DFT results

Ti2NCl2 MXene by DFT (r2SCAN) => unscreened plasma frequency ωp from the r²SCAN functional 3.53 eV, r2SCAN resistivity of a square wire of width 8 nm at 300 K 32.4 uOhm cm, electron-phonon resistivity at 77 K in the Ziman approximation 3.25 uOhm cm, r2SCAN Drude scattering time τ at 300 K 11.8 fs, phonon-limited (1/ρ)(dρ/dT) at T = 300 K from r2SCAN 0.400 % per K, r2SCAN electrical resistivity anisotropy ratio (max/min) 197.64
ZnCuAgSiSe4 (No. 82) by DFT (r2SCAN) => theoretical density 5.34 g cm⁻³, energy relative to competing phases 35 meV per atom, cohesive energy (E_coh) 3.33 eV per atom